## C14H18N2O4S (P-1)
r2SCAN+rVV10 results
avg. Bader charge (C): 0.25 e
avg. Bader charge (H): 0.09 e
avg. Bader charge (O): -1.28 e
avg. Bader charge (N): -1.29 e
avg. Bader charge (S): 2.62 e

## FeNiAl₂ (Fm3̄m, no. 225)
r²SCAN results
avg. Bader charge (Fe): -1.75 e
avg. Bader charge (Ni): -1.88 e
avg. Bader charge (Al): 1.82 e

## RhPt₄Cu₃ (I4/mmm, no. 139)
r²SCAN results
avg. Bader charge (Rh): 0.17 e
avg. Bader charge (Pt): -0.34 e
avg. Bader charge (Cu): 0.40 e

## Rh₃Ir (Cmmm, no. 65)
r²SCAN results
avg. Bader charge (Rh): 0.05 e
avg. Bader charge (Ir): -0.16 e

## PtO2 (R-3m)
r2SCAN+rVV10 results
avg. Bader charge (Pt): 1.60 e
avg. Bader charge (O): -0.80 e

## bytízite (Cu₃SbSe₃)
r²SCAN results
avg. Bader charge (Cu): 0.39 e
avg. Bader charge (Sb): 0.88 e
avg. Bader charge (Se): -0.68 e

## NaMgAs (P4/nmm, no. 129)
r²SCAN results
avg. Bader charge (Na): 0.83 e
avg. Bader charge (Mg): 1.58 e
avg. Bader charge (As): -2.41 e

## ZrTeS (P6₃mc, no. 186)
r2SCAN+rVV10 results
avg. Bader charge (Zr): 1.96 e
avg. Bader charge (Te): -0.81 e
avg. Bader charge (S): -1.15 e

## Ba₃Ru₂O₇ (Cmmm, no. 65)
r2SCAN+rVV10 results
avg. Bader charge (Ba): 1.55 e
avg. Bader charge (Ru): 1.80 e
avg. Bader charge (O): -1.18 e

## Ca3PuHf2N6 (C2/m)
r²SCAN results
avg. Bader charge (Ca): 1.44 e
avg. Bader charge (Pu): 1.98 e
avg. Bader charge (Hf): 2.36 e
avg. Bader charge (N): -1.83 e

## CaPd₄Ag₈ (I4/mmm, no. 139)
r²SCAN results
avg. Bader charge (Ca): 1.49 e
avg. Bader charge (Pd): -0.32 e
avg. Bader charge (Ag): -0.02 e

## NaTlIBr (R3m, no. 160)
r2SCAN+rVV10 results
avg. Bader charge (Na): 0.87 e
avg. Bader charge (Tl): 0.62 e
avg. Bader charge (I): -0.70 e
avg. Bader charge (Br): -0.79 e